With CCSD(T)//ωB97X-D3(BJ), we obtain for WClBr₂ → WClBr + Br (gas phase) (remark: not checked against measurements; a ground state's spin is unsure) a bond dissociation energy at 0 K of 3.74 eV.